DFT results

Formula & Symmetry & Functional & Result \\
\hline
TiTa2Nb & Fm-3m & r2SCAN & ħω_p (intraband, unscreened) 7.11 eV; lowest-energy plasmon 13.60 eV; −Re(ε)/Im(ε) at a wavelength of 633 nm 0.25; absorptance averaged over the solar spectrum in the opaque limit 35 %; daylight transmittance of a 10 nm film 35 %; mean imaginary dielectric constant ε₂ due to interband transitions at wavelengths of 800 to 2500 nm 26 \\
Pd$_{2}$Si$_{2}$Zn & C2/m & r2SCAN & ħω_p (intraband, unscreened) 5.53 eV; lowest principal unscreened plasma frequency 4.91 eV; lowest-energy plasmon 16.91 eV; absorptance averaged over the solar spectrum in the opaque limit 44 %; daylight transmittance of a 10 nm film 23 %; hyperbolic spectral bandwidth Δ(ħω) 0.00 eV \\
AuCaPt$_{4}$ & F$\bar{4}$3m & r2SCAN & ħω_p (intraband, unscreened) 4.69 eV; −Re(ε)/Im(ε) at a wavelength of 633 nm 0.28; absorptance averaged over the solar spectrum in the opaque limit 35 %; daylight transmittance of a 10 nm film 25 %; mean imaginary dielectric constant ε₂ due to interband transitions at wavelengths of 800 to 2500 nm 42 \\
As$_{4}$Hf$_{2}$ScY & P2/m & r2SCAN & ħω_p (intraband, unscreened) 4.89 eV; lowest principal unscreened plasma frequency 4.65 eV; lowest-energy plasmon 18.24 eV; absorptance averaged over the solar spectrum in the opaque limit 54 %; daylight transmittance of a 10 nm film 42 %; hyperbolic spectral bandwidth Δ(ħω) 0.00 eV \\